Task: estimate the r²SCAN+rVV10 result for a surface O atom (bonded to 2 Zn, and to Mo of the adsorbate; level with the adsorbate-free surface's top heavy atom) beside intact adsorbed MoF6 on pristine (10-10)-oriented slab of wurtzite-phase ZnO (coverage 0.75 per nm²) (remark: at best metastable, as a reacted form is lower; a bond of the surface opens).
Answer: O–Zn bond length 2.06 angstrom and O–Mo bond length to the adsorbate 1.80 angstrom

Q: What does r²SCAN+rVV10 give for a surface O atom (bonded to Zn and Ga, and to Ta of the adsorbate; 0.6 Å below the adsorbate-free surface's top heavy atom) beside the adsorbed product of the step O-Ta(NMe2)4* + H2O → O-Ta(NMe2)3(OH)* + HNMe2 (earlier: Ta(NMe2)5 binds at O-H and loses NMe2 as HNMe2) on InGaZnO4 (amorphous, 6.9 surface OH per nm²) (coverage 0.86 per nm²) (remark: one small patch, and a learned potential made the glass; the surface is metastable, as it has a lower form; the product may have lower forms)?
A: The O–Zn bond length is 1.89 angstrom, the O–Ga bond length is 1.95 angstrom and the O–Ta bond length to the adsorbate is 2.00 angstrom.